| formula | method | remark | result |
|---|---|---|---|
| Im-3m Cr(100) on C2/m Al2O3(100) | r2SCAN+rVV10 | this method failed a lab check: work of separation | separation work 1.78 J m⁻² |
| fcc Au(100) grown on orthorhombic BaTiO3(100) | r2SCAN+rVV10 | this method failed a lab check: work of separation | separation work 0.992 J m⁻² |
| orthorhombic FeAl3Si2(001) grown on antifluorite K2Te(110) | r2SCAN+rVV10 | this method failed a lab check: work of separation | separation work 0.851 J m⁻² |
| cubic ScAl3(110) grown on tetragonal NbTe4(100) | r2SCAN+rVV10 | - | separation work 1.31 J m⁻²; shortest film–substrate distance 2.57 angstrom; work function of ScAl3 minus that of NbTe4 -1.39 eV |